First-principles data

[HSE] BiLi₂O₂I (Amm2): computed min. direct gap = 3.05 eV
[r²SCAN+rVV10] HfZn₂Se₄ (Cccm): density = 7.05 g cm⁻³, energy relative to competing phases = 299 meV atom⁻¹, cohesive energy (E_coh) = 3.82 eV/atom
[r²SCAN] LuRh4Zn3 (Cmmm): density = 11.20 g cm⁻³, energy relative to competing phases = -7 meV atom⁻¹, cohesive energy (E_coh) = 4.41 eV/atom, density of states at the Fermi level = 0.46 per eV per atom
[r²SCAN] MoLi₄O₅ (I4): ΔHf = -2.27 eV/atom
[r²SCAN fit to orders] CoCl2·2H2O (Immm), transition: Néel: Curie-Weiss temperature from energy mapping = -390 K, width of the magnon spectrum from mapping the energies of magnetic orders onto a spin model = 64 meV, magnon velocity vm by energy-mapping analysis = 34.7 km s⁻¹
[HSE06+D3] NOBr (Pnma): net magnetic moment μ = 0.00 μB per atom
[r²SCAN] FeLi₂Br₄ (Cmmm): max. atomic moment = 3.57 μ_B
[r²SCAN+rVV10] La3Ge5 (Fdd2): cell volume per atom = 24.8 Å³/atom
[r²SCAN] Cd₂Tl₅F₁₃ (I4/mmm): ΔHf = -2.12 eV/atom
[GGA-PBE] ThK₂As₂ (P3̄m1): net magnetic moment μ = 0.00 μB per atom
[r²SCAN+rVV10] TlLuZr3S8 (R-3m): density = 4.16 g cm⁻³, energy relative to competing phases = 18 meV atom⁻¹, cohesive energy (E_coh) = 5.55 eV/atom
[DFT-LDA] OsHfSi (P6̄2m): cell volume per atom = 15.7 Å³/atom
[GGA-PBE] CsCaSb (P63/mmc): cell volume per atom = 47.7 Å³/atom
[r²SCAN] Pd₃SrH (P4mm), element: H: E_hull after complete H extraction = 169 meV atom⁻¹
[r²SCAN+D4] C₂N₂SF₂ (P2₁/m): cell volume per atom = 16.6 Å³/atom
[r²SCAN] Fe₃Li₂O₅ (P1̄): max. atomic moment = 3.82 μ_B, saturation magnetization = 1.15 T, magnitude of the spin polarization at the Fermi level = 100 %, energy by which FM order is favored over the best competing order = -28 meV per magnetic atom